DFT results

compound  space group  case  method  result
NiPd2Pt2Fe5  P4mm  -  HSE12  density of electronic states g(E) within roughly 0.2 eV on either side of the Fermi level 0.379 states/eV per atom; spin polarization P close to the Fermi level -48.91 %; largest single-site spin moment (m_max) 3.502 Bohr magnetons
tantalum(IV) selenide  P-6m2  substitutional La impurity at the Ta site (site 2 of 3), 1 out of 16  r2SCAN+D3(BJ)  cell length a 3.497 Å; length of lattice vector c 25.67 Å; mean dopant–neighbour distance over the 6 closest atoms 2.817 Å; relative change in volume per atom 2.760 %
Al2Cu3Ag2  C2/m  -  vdW-DF2  calculated Eg 0.00 eV
Ca2Zn3Al  Cm  Ag substituting for Zn (site 1 of 3), 16.7% Ag  PBEsol  density of electronic states g(E) within roughly 0.4 eV on either side of the Fermi level 0.501 states/eV per atom